Computed values

RbBaPO4 (Pnma)
functional: DFT (r2SCAN)
electric field gradient V_zz at Rb: 3.22 ×10²¹ V/m²
asymmetry parameter η of the Rb EFG tensor: 0.46
absolute value of the nuclear quadrupole coupling constant of rubidium: 10.4 MHz
highest-frequency Rb NQR line: 5.38 MHz
electric field gradient V_zz at Ba: -7.41 ×10²¹ V/m²
asymmetry parameter η of the Ba EFG tensor: 0.53

Cu2ZnSi (R-3m)
functional: DFT (r2SCAN)
elastic constant C11: 171 GPa
elastic constant C12: 125 GPa
elastic constant C13: 81.7 GPa
elastic constant C33: 291 GPa
elastic constant C44: 48.4 GPa
elastic constant C14: 1.0 GPa

CsLu5Se8 (C2/m)
functional: r2SCAN with spin–orbit coupling
split-off energy Δ_so: 0.41 eV
spin splitting of the valence band: 0.00 meV
k-linear spin-splitting coefficient of the valence band: 0.00 eV Å
conduction-band spin splitting: 0.00 meV
spin-splitting coefficient α_CB: 0.00 eV Å

FrGdTe4 (P4/nbm)
functional: r2SCAN+rVV10
hole effective mass in the ab plane: 0.32 m_e

Sc4SnSbTe2 (P2/m)
functional: r2SCAN+rVV10
worst-axis resistivity scaling figure of merit ρ_0 × λ: 27.1 ×10⁻¹⁶ Ω m²

Sc4MgCu3 (Pmmm)
functional: DFT (r2SCAN)
unscreened intraband plasma energy: 3.96 eV
lowest principal unscreened plasma frequency: 3.67 eV
ħω of the lowest plasmon: 12.65 eV
plasmonic quality factor −ε_1/ε_2 at 633 nm: 0.16
absorptance averaged over the solar spectrum in the opaque limit: 43 %
visible light transmittance of a 10 nm film: 40 %

Na2Li2MoO4 (P-1)
functional: r2SCAN+U shifted to the HSE06 gap
refractive index at 589 nm for light polarized at 47° to b: 1.84
n (λ = 589 nm, E at 26° to a): 1.97
refractive index at 589 nm at 27° to the c axis: 2.09

Tc2Br3F3 (P2/c)
functional: r2SCAN+rVV10
hole DOS effective mass: 13 m_e
valence band effective density of states N_v at 300 K: 1.1e+21 cm^-3
VB1–VB2 splitting in the spin channel of the VBM: 0.00 eV

CuAu5 (P-62m)
functional: DFT (r2SCAN)
computed electronic band gap E_g with SOC included: 0.00 eV

Tl2CuCl3F (Immm)
functional: r2SCAN+U
⟨q_Bader⟩(Tl): 0.76 e
⟨q_Bader⟩(Cu): 1.23 e
⟨q_Bader⟩(Cl): -0.67 e
⟨q_Bader⟩(F): -0.74 e

Rh2Pt6Zn (P42/mnm)
functional: DFT (r2SCAN)
electric field gradient V_zz at Rh: 1.93 ×10²¹ V/m²
asymmetry parameter η of the Rh EFG tensor: 0.10
electric field gradient V_zz at Zn: -0.10 ×10²¹ V/m²
asymmetry parameter η of the Zn EFG tensor: 0.31
absolute value of the nuclear quadrupole coupling constant of zinc: 0.291 MHz
highest-frequency Zn NQR line: 0.086 MHz

TaNbAuC (R3m)
functional: DFT (r2SCAN)
intensity reflection coefficient at 450 nm: 47 %
intensity reflection coefficient at 550 nm: 50 %
intensity reflection coefficient at 633 nm: 51 %
intensity reflection coefficient at 650 nm: 52 %

LaNb2Ni9 (R-3m)
functional: DFT (r2SCAN)
La 5d partial density of states at the Fermi level per eV per La atom: 0.33
La 4f partial density of states at the Fermi level per eV per La atom: 0.051
Nb 4d partial density of states at the Fermi level per eV per Nb atom: 0.82
Ni 3d partial density of states at the Fermi level per eV per Ni atom: 0.62

BiCrWO6 (P4_2nm)
functional: r2SCAN+U
shortest W–O bond length: 1.89 angstrom
shortest Cr–O bond length: 1.99 angstrom
shortest Bi–O bond length: 2.25 angstrom

Y2Ru (I4/mcm)
functional: DFT (r2SCAN)
imaginary part of the interband dielectric function at 3 eV: 15
imaginary part of the interband dielectric function at 5 eV: 4.8

ordered CaIn4.5Ga0.5 (P4/mmm)
functional: DFT (r2SCAN)
⟨q_Bader⟩(Ca): 1.30 e
⟨q_Bader⟩(In): -0.27 e
⟨q_Bader⟩(Ga): -0.14 e